{"formula": "helium–lead neutral-atom pair in isolation", "case": "lowest electronic state found, relative to the separate atoms", "xc": "scalar-relativistic r²SCAN", "remark": "not checked against measurements; lacks spin-orbit coupling, which matters here", "energy relative to the separated atoms at R = 0.6 Å [eV]": 169.3, "energy relative to the separated atoms at R = 0.7 Å [eV]": 104.4, "energy relative to the separated atoms at R = 0.8 Å [eV]": 66.48, "energy relative to the separated atoms at R = 0.9 Å [eV]": 42.98, "energy relative to the separated atoms at R = 1 Å [eV]": 27.99, "energy relative to the separated atoms at R = 1.1 Å [eV]": 18.35}